| Formula | Symmetry | Case | Functional | Result |
|---|---|---|---|---|
| coesite (SiO2) | - | +0.5% biaxial strain parallel to (010) | r2SCAN meta-GGA | longest Si bond length in the first coordination shell 1.624 Å; relative change in the (010) interplanar spacing -0.237 % |
| hexagonal Y3IrCu2Al3 | P-62m, #189 | - | r2SCAN meta-GGA | E_f -0.64 eV per atom |
| SnGeO4 | I-4m2 | at 5 GPa | r2SCAN meta-GGA | min. optical phonon freq. at Γ (imag. as negative) 162.3 cm⁻¹; phonon thermal conductivity κ_ph in the plane normal to c at 300 K 16.45 W/(m K) |
| rhombohedral CdZnIn4O8 | R3m, #160 | +1.6% biaxial strain parallel to (0001) | DFT (PBEsol) | strain energy E_s 5.050 meV atom⁻¹; average of the two in-plane principal stresses (tension taken as positive) 3.779 GPa |